ScInO3 [R3c] by GGA-PBEsol → formation energy -2.6 eV per atom
BiNbSe4 [P-6m2] by PBE+D3(BJ) → formation energy -0.3 eV per atom
TiNbGe2Si2 [C2] by LDA (remark: doubtful: it includes the strain energy of another functional's geometry) → formation energy -0.5 eV per atom
TiNbSiGe [Pmm2] by GGA-PBE (remark: doubtful: it includes the strain energy of another functional's geometry) → formation energy -0.4 eV per atom